## clean Ir(111), Cl atom (bonded to 3 Ir of the surface) of the adsorbed product of the step MoCl4* → MoCl3* + Cl* (earlier: MoCl5 dissociates at its bond to Cl), θ = 0.98 nm⁻²
PBEsol ΔSCF on r2SCAN+rVV10 geometries results
remark: its lab check passed, but had no case like this; the product may have lower forms
E_B(Cl 2p3/2) (E_F = 0, calibrated to one experimental line): 198.79 eV

## clean Al(111), N atom (in C6H18N3Sn; bonded to 2 C and Sn) of reacted Sn(NMe2)4 (split into C6H18N3Sn (on Al) and C2H6N (on Al)), θ = 0.91 nm⁻²
r2SCAN ΔSCF on r2SCAN+rVV10 geometries results
remark: not checked against measurements; other products may be lower
N 1s initial-state CLS (vs. N bonded to 2 C and Sn in gas-phase TDMASn, adsorbate-free surface work function added): 0.31 eV

## a-GaZnO (Ga:Zn = 1:1), O atom (bonded to 3 Zn; to 4 Zn without the defect; 3.74 Å from the defect) at an O vacancy holding one H (charge +1; as H on metal; the missing O was bonded to 2 Ga and 2 Zn; nearest metals Ga at 1.8 Å, Ga at 2.1 Å, Zn at 2.4 Å, Zn at 2.4 Å and Zn at 3.5 Å)
r2SCAN results
remark: not checked against measurements; a learned potential made the glass; without the cell's charged background, about 0.2 eV higher per unit of positive charge; with the core hole its sign may differ
initial-state oxygen 1s core-electron binding energy minus its mean value in the film without defects: -0.70 eV
initial-state oxygen 1s core-electron binding energy minus that of the same atom without the defect: -0.45 eV

## a-HfO₂-coated a-InGaZn₄O₇, O atom (bonded to 1 Ga at 1.84 Å and 3 Zn at 2.01 to 2.13 Å; 3.0 Å from the defect's centre; 4.0 Å into the amorphous InGaZn4O7 from the interface) at an O vacancy with added 2 F (charge 0; 1.3 Å into the amorphous InGaZn4O7 from the interface) in a stack
PBEsol ΔSCF on HSE06 geometries results
remark: atoms' shifts narrowly missed their lab check; one small model of the interface
O 1s CLS vs. the same atom with the defect absent: -0.32 eV
O 1s core-level shift in the initial-state approximation, with respect to the same atom in the absence of the defect: -0.39 eV
screening part of the defect-induced O 1s core-level shift (same atom, with vs. without the defect): 0.07 eV

## interstitial C near the interface of amorphous Al2O3 on amorphous InGaZn4O7, 1.8 Å into the amorphous InGaZn4O7 from interface 1, bonded to 3 O at charge +4, bonded to 1 O + 2 Zn at charge 0
HSE06 results
remark: one site in one model; the glass itself may hold the carrier; not converged with the cell's size; its depth differs with its charge; this method missed its lab check; includes rebonding
mass-weighted displacement ΔQ between charge states +4 and +2: 16.9 amu^½ Å

## Zn₂SnO₄ (P₄₁₂₂) doped to 3.1×10²¹ cm⁻³ with Si on the Zn sublattice (12.5% of sites), ordered array of neutral impurities, 4 nearest-neighbor O, pure host's r2SCAN lattice, local symmetry 1, spin-orbit coupling neglected
HSE06 on r2SCAN geometries results
remark: not checked against measurements; the host is distorted throughout the cell
ΔE on doping of the lowest split VBM level: -0.449 eV
weight of the lowest split VBM level in the spectral function: 8 %
shift caused by doping in the second lowest of the levels split from the top of the valence band: -0.021 eV
second-lowest-sublevel spectral weight of the split valence band edge E_v: 19 %
energy shift with doping of the third-lowest level split from the valence band edge: 0.190 eV
third-lowest split VB-edge level spectral weight: 26 %

## Si-I, complex formed by a sulfur substitutional and fluorine at an interstitial site, charge 0, spin 1/2, about Cs symmetry, nucleus: S with 3 Si at 2.31 Å and 1 F at 2.47 Å, part of the defect, 2.31 Å from the atom with the most spin
r2SCAN on HSE06 geometries results
remark: probably depends on the cell's size; sensitive to the k-mesh
³³S nuclear quadrupole coupling constant: 24.6 MHz
net spin within the atom's Voronoi cell: 0.033 electrons

## isolated Mn adatom on Rh(100)
r2SCAN+rVV10 results
nearest-neighbour distance to Rh at the saddle point for the most facile hop: 2.43 Å
perpendicular height at the transition state for the most favourable hop, referenced to the clean surface's highest atom: 1.98 Å
q_Bader at the saddle point of the easiest hop: 0.69 e
magnitude of the adatom's Hirshfeld spin moment at the transition state of the lowest-barrier hop: 4.66 Bohr magnetons

## bare (10-10) surface of GaN, ordered monolayer of the phosphonic acid C8H19O3P (R-PO(OH)2 → RPO3H* + H*, R = octyl, H* on a surface anion), Γ = 4.06 molecules nm⁻², 2/cell
rev-vdW-DF2 results
remark: this kind of calculation missed its lab check; protons moved, so the layer isn't quite the equation's product
film thickness from the topmost atom of the uncoated substrate to the topmost atom of the monolayer, ignoring hydrogen: 10.6 Å

## wurtzite AlN, complex formed by a carbon atom occupying a nitrogen lattice site and a calcium atom occupying an aluminum lattice site, charge +1, spin 1/2, about Cs symmetry, nucleus: Al with 4 N at 1.86 to 1.94 Å, 1.94 Å from the atom with the most spin
HSE06 results
remark: this charge is never the stable one
²⁷Al quadrupolar coupling constant: 9.37 MHz
η_Q: 0.15
net spin within the atom's Voronoi cell: -0.002 electrons
PAW-sphere s spin population of the atom: -0.003 electrons
site-projected net spin of p character (PAW sphere): -0.005 electrons
d-orbital spin population in the atom's PAW sphere: 0.003 electrons

## ZrSiO4 (I41/amd), La on Zr's site next to a vacancy of O, charge 0, spin 1/2, about Cs symmetry
PBEsol on HSE06 geometries results
remark: this charge is never the stable one
net spin magnetization summed over all La sites: 0.08 electrons
net spin magnetization summed over all O sites: 0.33 electrons
net spin magnetization summed over all Si sites: 0.51 electrons
net spin magnetization summed over all Zr sites: 0.08 electrons

## Aurivillius-phase SrBi₂Ta₂O₉ (Cmc2₁), boron at an interstitial site
HSE06 results
remark: a lower state may be missing; the host's gap is unsure; this method missed its lab check
charge-state transition level (3+/+) referenced to the VBM: 3.63 eV
charge-state transition level (3+/+) under the CBM: 0.13 eV

## In-Ga-Zn oxide (amorphous, 3:2:1 metal atomic ratio), O atom (bonded to 1 In, 1 Ga and 1 Zn; 2.54 Å from the defect) at interstitial H (charge -1; as H on metal; nearest metals Zn at 1.8 Å, In at 1.8 Å, In at 2.7 Å, Zn at 3.3 Å and Zn at 3.3 Å)
r2SCAN results
remark: not checked against measurements; a learned potential made the glass; usually not the lowest form at this charge; without the cell's charged background, about 0.2 eV higher per unit of positive charge; with the core hole its sign may differ
initial-state oxygen 1s core-electron binding energy minus its mean value in the film without defects: -0.80 eV
initial-state oxygen 1s core-electron binding energy minus that of the same atom without the defect: -0.35 eV

## H-covered Ge(001)-2×1, reaction GeH3SiH3(g) + H* → SiH3* + GeH4(g) (exchange with a surface group; the molecule's Si atom gives one of its own H atoms to the leaving group, and takes the surface's) at a surface Ge atom, 2.56 nm² supercell
RPBE//r2SCAN+rVV10 results
remark: not checked against measurements; a higher saddle may lie on the way; a lower path may exist
E_a (relative to the adsorbed state): 2.44 eV
ΔE‡ measured from the infinitely separated reactants: 2.81 eV
E_a,rev (from adsorbed products): 2.71 eV
max(E_j − E_i) over all states i and later states j of the reaction path, including the desorbed state: 2.81 eV

## near-interface H-decorated P_Si defect in the polar-face SiO₂/4H-SiC stack, 3.2 Å deep in 4H-SiC, interface 1, Si-face (0001) 4H-SiC/SiO₂
HSE06 results
remark: one site in one model
total spin moment in charge state +1: 1 Bohr magnetons
maximum Hirshfeld spin moment on a single atom (P), charge state +1: 0.37 Bohr magnetons

## In-Ga-Zn oxide (amorphous, 2:1:3 metal atomic ratio), O atom (bonded to 2 In and 2 Zn; 3.77 Å from the defect) at interstitial H (charge +1; as a hydroxyl; nearest metals Ga at 2.4 Å, In at 2.5 Å, Zn at 2.6 Å, Zn at 2.7 Å and In at 3.2 Å)
LAK on r2SCAN geometries results
remark: such values missed their lab check; a learned potential made the glass; includes a lasting rearrangement of the glass
¹⁷O quadrupolar coupling constant C_Q: -3.21 MHz